When monoclinic ordered Mg0.5Cd0.5Te in Cm, monoclinic is calculated with PBEsol, the formation enthalpy is -0.6 eV per atom.

We ran LDA on 19H-silicon carbide in P3m1, trigonal (remark: doubtful: it includes the strain energy of another functional's geometry) and found that its formation enthalpy is -0.3 eV per atom. As measured, SiC (phase not stated) has a formation enthalpy of -15 kcal/mol (298 K).

We ran LDA on LiSn2C4 in Amm2 and found that its formation enthalpy is 0.8 eV per atom.

We ran PET-OMAD-S (machine-learned potential) on trigonal HfMoN3Ti in P3m1, trigonal and found that its formation enthalpy is -1.4 eV per atom.

When rhombohedral AsHTe3 in R-3, rhombohedral is calculated with r²SCAN (remark: doubtful: it includes the strain energy of another functional's geometry), the formation enthalpy is 0.3 eV per atom.

When rhombohedral ordered Sc0.4In0.4Ga0.2N in R3m, rhombohedral is calculated with PET-OMat-S (machine-learned potential), the formation enthalpy is -0.7 eV per atom.

When a two-dimensional structure of BiS3Sb is calculated with PBE+D3, the formation enthalpy is -0.3 eV per atom.

When trigonal CGeSi2 in P3m1, trigonal is calculated with revTPSS (remark: doubtful: it includes the strain energy of another functional's geometry), the formation enthalpy is 0.3 eV per atom.

When TaNb3S8 in P2/m is calculated with PBE+D3(BJ), the formation enthalpy is -1.1 eV per atom.

When cubic tin monophosphide (SnP) in F-43m, cubic is calculated with r²SCAN (remark: doubtful: it includes the strain energy of another functional's geometry), the formation enthalpy is 0.3 eV per atom.

We ran PBEsol on orthorhombic CoFe2Ni9 in Cmmm, orthorhombic and found that its formation enthalpy is 0.0 eV per atom.

We ran vdW-DF-cx on trigonal I6ScV in P-31m, trigonal and found that its formation enthalpy is -1.3 eV per atom.

When rhombohedral Bi2FeO6Ru in R3, rhombohedral is calculated with PBEsol, the formation enthalpy is -1.2 eV per atom.

We ran LDA on trigonal InN3Sc2 in P-3m1, trigonal and found that its formation enthalpy is -1.6 eV per atom.

When AuCu2Pt in F-43m is calculated with SevenNet-l3i5 (machine-learned potential), the formation enthalpy is 0.0 eV per atom.

When MoRe3 in P63/mmc is calculated with PBE, the formation enthalpy is 0.1 eV per atom.

We ran LDA on tetragonal LaO6Ti2Y in P4/mmm, tetragonal (remark: doubtful: it includes the strain energy of another functional's geometry) and found that its formation enthalpy is -3.5 eV per atom.

We ran r²SCAN on rhombohedral ordered HgS0.6Se0.4 in R3m, rhombohedral (remark: doubtful: it includes the strain energy of another functional's geometry) and found that its formation enthalpy is -0.2 eV per atom.

When SnPSe3 in C2/m is calculated with WC (remark: doubtful: it includes the strain energy of another functional's geometry), the formation enthalpy is -0.2 eV per atom.

We ran PBEsol on HfVH3 in Cmcm (remark: doubtful: it includes the strain energy of another functional's geometry) and found that its formation enthalpy is -0.3 eV per atom.

When monoclinic ordered AlSe0.25S0.75 in Pm, monoclinic is calculated with SevenNet-l3i5 (machine-learned potential) (remark: doubtful: it relaxed to a cell whose proportions differ from the given one's by over 8%), the formation enthalpy is -0.8 eV per atom.

We ran PBE on Ru3Co6Ni5 in P3m1 (remark: doubtful: it includes the strain energy of another functional's geometry) and found that its formation enthalpy is 0.1 eV per atom.

We ran r²SCAN on SrAl2TiO6 in R32 and found that its formation enthalpy is -3.1 eV per atom.

When GeAs2S2Te2 in R-3m is calculated with rev-vdW-DF2, the formation enthalpy is -0.1 eV per atom.